Computed values

Compound	System	Theory	Remark	A_iso(¹⁷O) [MHz]	Oxygen-17 principal hyperfine parameter A of smallest magnitude [MHz]	¹⁷O hyperfine coupling A_yy (intermediate-magnitude principal value) [MHz]	Largest-magnitude principal value of the ¹⁷O hyperfine tensor [MHz]
a-InGaZnO (In:Ga:Zn = 2:1:1)	O atom (neighbours Ga at 1.91 Å (which has 4 O), Zn at 1.99 Å (4 O), Zn at 2.06 Å (4 O), In at 2.27 Å (5 O); 2.94 Å from the defect) at an O vacancy with one H 2.0 Å away (charge 0; as H on metal; the missing O was bonded to 2 In and 2 Zn; the metals nearest to the vacant site are In at 2.1 Å, In at 2.2 Å, Zn at 2.2 Å, Zn at 2.4 Å and Zn at 3.4 Å)	HSE06 on r2SCAN geometries	not checked against measurements; a learned potential made the glass; it may ionize in a larger cell; this form is never the stable one in HSE06	-80.5	-71.4	-71.8	-98.2
a-InGaZnO (In:Ga:Zn = 2:3:1)	O atom (neighbours In at 2.06 Å (which has 4 O), In at 2.18 Å (5 O), In at 2.20 Å (6 O); 3.26 Å from the defect) at an O vacancy holding one H (charge 0; as H on metal; the missing O was bonded to 2 In and 2 Ga; nearest metals Ga at 2.0 Å, Ga at 2.0 Å, In at 2.5 Å, In at 2.5 Å and In at 3.5 Å)	LAK on r2SCAN geometries	not checked against measurements; a learned potential made the glass; this form is never the stable one in HSE06	-45.8	-36.5	-37.1	-63.8
amorphous In-Ga-Zn oxide (In:Ga:Zn = 1:3:6)	O atom (neighbours Zn at 1.85 Å (which has 3 O), In at 2.07 Å (4 O), Zn at 2.16 Å (4 O), Zn at 2.18 Å (5 O); 3.18 Å from the defect) at an O vacancy holding one H (charge 0; as H on metal; the missing O was bonded to 2 Ga and 2 Zn; nearest metals Ga at 1.8 Å, Ga at 2.1 Å, Zn at 2.5 Å, Zn at 2.9 Å and Zn at 2.9 Å)	HSE06 on r2SCAN geometries	not checked against measurements; a learned potential made the glass; this form is never the stable one in HSE06	-46.1	-30.7	-31.1	-76.5
a-InGaZnO4 (low density, 4.75 g/cc)	O atom (neighbours Ga at 1.86 Å (which has 4 O), Zn at 2.06 Å (3 O), Zn at 2.09 Å (4 O), In at 2.20 Å (4 O); 6.91 Å from the defect) at an O vacancy (charge +1; the missing O was bonded to 1 In, 1 Ga and 2 Zn; nearest metals Ga at 2.0 Å, In at 2.1 Å, Zn at 2.7 Å, Zn at 2.8 Å and In at 3.3 Å)	r²SCAN	not checked against measurements; a learned potential made the glass; this form is never the stable one in HSE06	-69.7	-60.2	-60.3	-88.4